Simulation summary

Calculations on the reaction Mg-O-H* + ZrCl4 → Mg-O-ZrCl3* + HCl (next cycle's ligand exchange; following O-H* + MgCp2 → O-Mg(C5H5)* + CpH and then O-Mg(C5H5)* + H2O → O-Mg(OH)* + CpH; the grafted Mg is bonded to two O and one OH of the surface) on (101) face of α-cristobalite (SiO₂) bearing 4.9 single silanols (≡Si–OH) per square nanometre (slab area 1.63 nm² per cell) with rev-vdW-DF2//r²SCAN+rVV10 (remark: not checked against measurements; includes a rearrangement of the surface; other bonds change too; the reference surface relaxed to a lower form; the starting fragment isn't quite the equation's; the surface rearranged as it relaxed) yield an E(pre-reaction complex) − E(surface) − E(gas-phase reactant) of -1.94 eV.
With r²SCAN+rVV10, we obtain for the reaction Si3H8(g) → Si2H5* + SiH3* (dissociative adsorption) at the two atoms of one dimer (bare Ge and bare Ge) on otherwise Cl-saturated Ge(001)(2×1) (periodic surface cell, 2.56 nm²) (remark: not checked against measurements) an adsorption energy before reaction, E(adsorbed) − E(separated) of -1.06 eV.
With rev-vdW-DF2//r²SCAN+rVV10, we obtain for the etch step (*Si)3SiI + HI(g) → (*Si)2SiI2 + *SiH (HI breaking the Si-Si back bond) on Si(111), with one H on each top Si atom (1.15 nm² cell) (remark: not checked against measurements) an E_ads = E(surface + reactant) − E(surface) − E(reactant) of -0.23 eV and a reaction energy from separated reactants to product of 0.62 eV.